compound  symmetry  case  functional  result
Ag5Cl7  P-1  -  r2SCAN+rVV10  calculated band-gap energy 0.00 eV
Np2O4F  C2/m  Mössbauer hyperfine parameters of 237Np  r²SCAN  chemical isomer shift of neptunium with respect to NpAl2 -17 mm/s
BaMg2In3  Cmcm  -  r²SCAN  Mg NQCC (absolute value) 2.23 MHz; highest pure quadrupole resonance frequency of magnesium 0.637 MHz
Eu5Mn2O12  C2/m  -  HSE  calculated band-gap energy 0.00 eV
garnet-type Sr3Y2Ge3O12  -  -  r²SCAN  Ge–O nearest-neighbor distance 1.77 Å; Y–O nearest-neighbor distance 2.25 Å; Sr–O nearest-neighbor distance 2.56 Å
Bi2CmO4I  P4/mmm  -  r²SCAN  Bader volume averaged over Bi sites 20.7 Å3; ⟨V_Bader⟩(Cm) 16.6 Å3; Bader volume averaged over O sites 13.6 Å3; Bader volume averaged over I sites 40.9 Å3
ScHf2N3  P-3m1  -  r²SCAN  incompressibility 256 GPa
Rb2CuAuI6  C2/m  -  r2SCAN+rVV10  occupation n_4p per Rb atom 6.0; DOS-weighted average of E − E_VBM over occupied Rb 4p states -10.43 eV; occupation n_3d per Cu atom 9.8; DOS-weighted average of E − E_VBM over occupied Cu 3d states -1.49 eV; occupation n_5d per Au atom 9.4; DOS-weighted average of E − E_VBM over occupied Au 5d states -4.07 eV
Sr10(AsO4)6S  P-3  -  r²SCAN  As–O nearest-neighbor distance 1.69 Å; Sr–O nearest-neighbor distance 2.49 Å; Sr–S nearest-neighbor distance 3.09 Å
K3TlSc2O6  C2/m  -  r2SCAN with spin–orbit coupling  SOC-induced valence-band spin splitting 0.00 meV; spin-splitting parameter α of the valence band 0.00 eV Å; conduction-band spin splitting 0.00 meV; SOC-induced spin-splitting parameter α (conduction band) 0.00 eV Å
La4AsP2S  Imma  -  r2SCAN+rVV10  imaginary part of the interband dielectric function at 0.5 eV 1.3; imaginary part of the interband dielectric function at 0.75 eV 0.41; imaginary part of the interband dielectric function at 1 eV 0.26; imaginary part of the interband dielectric function at 1.25 eV 0.38; imaginary part of the interband dielectric function at 1.5 eV 1.3; imaginary part of the interband dielectric function at 2 eV 5.4
Cu2ZrGa  P63/mmc  -  r²SCAN  modulus of elasticity in shear 64.8 GPa; modulus of elasticity 169 GPa; negative ratio of transverse to axial strain 0.30; calculated density 7.91 g cm⁻³; bulk modulus 141 GPa; universal anisotropy index (5G_V/GR + KV/KR − 6) 0.01
C6H2Ag2N2O4  P4_3  -  r2SCAN+rVV10  in-plane (ab) electron effective mass 7.8 m0; electron mass parallel to the c-axis 5.7 m0
AgAuNb2Se4  P-3m1  -  r²SCAN  average volume per atom 21.6 A^3/atom
K2CdNiF6  Fm-3m  -  r2SCAN+U  E_above_hull 13 meV/atom; calculated density 4.10 g cm⁻³
Ni6IrZn5  Immm  -  r²SCAN  real part of the dielectric constant at a wavelength of 633 nm -13; ε2 at 633 nm 21
Ti5Co4Ir  P4/mmm  -  r²SCAN  DOS at the Fermi level (SOC included) 0.53 per eV per atom; atomization energy per atom with SOC 5.34 eV atom⁻¹
Ca2CoC4  Ibam  -  r²SCAN  occupation n_3d per Co atom 7.8; mean energy of the filled cobalt 3d states measured from the Fermi level -1.77 eV; occupation n_2p per C atom 3.4; mean energy of the filled carbon 2p states measured from the Fermi level -4.55 eV
YMg2Au4In  R-3m  -  r²SCAN  N_4d(EF) of Y in states/(eV·Y atom) 0.90; N_5d(EF) of Au in states/(eV·Au atom) 0.064; N_5s(EF) of In in states/(eV·In atom) 0.090; N_5p(EF) of In in states/(eV·In atom) 0.50
BaCa2LaAu  P4/mmm  -  r²SCAN  volume-normalised absorption cross-section of a small spherical particle in water over 400–700 nm 39 μm²/μm³; volume-normalised absorption cross-section of a small spherical particle in water over 700–1350 nm 7.4 μm²/μm³
C12H18AgN5O3S  Pmn2_1  -  r2SCAN+rVV10  Bader volume averaged over Ag sites 22.1 Å3; Bader volume averaged over C sites 9.1 Å3; Bader volume averaged over O sites 16.2 Å3; Bader volume averaged over N sites 10.9 Å3; Bader volume averaged over H sites 5.5 Å3; Bader volume averaged over S sites 5.2 Å3
Fr5AuPoO2  P4/mmm  -  r2SCAN+rVV10  energy separation ΔE to the next valence band 0.00 eV
PdCu4Zn5  P4/mmm  -  r²SCAN  Cu–Zn nearest-neighbor distance 2.53 Å; Pd–Zn nearest-neighbor distance 2.62 Å
V5Ru6Rh  Immm  -  r²SCAN  resistivity–mean free path product along the worst axis 19.3 ×10⁻¹⁶ Ω m²